First-principles data

A Zn atom (bonded to 4 O at 1.91 to 2.04 Å) in amorphous InGaZnO4 of low density (5.24 g/cm³) (defect-free, quenched sample 1) was studied in r2SCAN (remark: such values missed their lab check; a learned potential made the glass), where its nuclear quadrupole coupling constant C_Q of ⁶⁷Zn equals 36.0 MHz and its electric field gradient asymmetry parameter equals 0.66.
Within HSE06 on r2SCAN geometries, a Zn atom (bonded to 5 O at 2.02 to 2.43 Å) in a-InGaZnO (In:Ga:Zn = 1:3:2) (pristine structure from quench run 7) (remark: such values missed their lab check; a learned potential made the glass) is found to have a nuclear quadrupole coupling constant C_Q of ⁶⁷Zn of -16.3 MHz.
Within LAK on r2SCAN geometries, a Zn atom (bonded to 4 O at 1.91 to 2.05 Å) in amorphous In-Zn-O with In:Zn = 1:3 (pristine structure from quench run 1) (remark: such values missed their lab check; a learned potential made the glass) is found to have a nuclear quadrupole coupling constant C_Q of ⁶⁷Zn of 22.1 MHz.
Within HSE06 on r2SCAN geometries, a Zn atom (bonded to 4 O; 3.79 Å from the defect) at interstitial H (charge -1; as H on metal; nearest metals Ga at 1.6 Å, Zn at 2.1 Å, In at 2.7 Å, Zn at 3.2 Å and Ga at 3.3 Å) in a-InGaZnO (In:Ga:Zn = 1:3:6) (remark: such values missed their lab check; a learned potential made the glass; usually not the lowest form at this charge; includes a lasting rearrangement of the glass) is found to have a nuclear quadrupole coupling constant C_Q of ⁶⁷Zn of 24.0 MHz.
Within HSE06 on r2SCAN geometries, a Zn atom (bonded to 3 O; 3.36 Å from the defect) at an O vacancy holding one H (charge +1; as H on metal; the missing O was bonded to 1 In and 3 Zn; nearest metals Zn at 1.6 Å, Zn at 2.3 Å, In at 2.3 Å, Zn at 2.9 Å and Zn at 3.6 Å) in amorphous In-Zn oxide (In:Zn = 1:2) (remark: such values missed their lab check; a learned potential made the glass; includes a lasting rearrangement of the glass) is found to have a nuclear quadrupole coupling constant C_Q of ⁶⁷Zn of 48.2 MHz.
Within HSE06 on r2SCAN geometries, a Zn atom (bonded to 4 O; 3.59 Å from the defect) at an O vacancy (charge +2; the missing O was bonded to 1 In, 1 Ga and 1 Zn; nearest metals In at 2.3 Å, Zn at 2.5 Å, Ga at 2.7 Å, In at 3.4 Å and In at 3.5 Å) in a-InGaZnO (In:Ga:Zn = 1:1:4) (remark: such values missed their lab check; a learned potential made the glass) is found to have a nuclear quadrupole coupling constant C_Q of ⁶⁷Zn of 25.2 MHz.